First-principles data

| Crystal | Symmetry | Method | Density of states at the Fermi level [per eV per atom] |
|---|---|---|---|
| YAg₃Al₂ | Cmmm, #65 | r2SCAN meta-GGA | 0.37 |
| La2PI2 | P-3m1 | r2SCAN+rVV10 | 0.35 |
| ScBeB4 | Pbam | r2SCAN meta-GGA | 0.10 |
| CaYMg6 | Amm2 | r2SCAN meta-GGA | 0.66 |
| La3Ru2Pd | P4/mmm | r2SCAN meta-GGA | 0.40 |
| Ca8Mg2Au | C2/m | r2SCAN meta-GGA | 1.08 |
| NbRh4Pt2 | P1 | r2SCAN meta-GGA | 1.15 |
| YRh₂Si | P6₃/mmc, #194 | r2SCAN meta-GGA | 0.34 |
| NiCoAsO6 | P-31c | r2SCAN+U | 0.38 |
| Ni5PdS8 | F-43m | r2SCAN meta-GGA | 0.41 |
| LaIrAl₅ | P4/mmm, #123 | r2SCAN meta-GGA | 0.24 |
| Cs3Ba2CeO6 | C2/m | r2SCAN meta-GGA | 0.78 |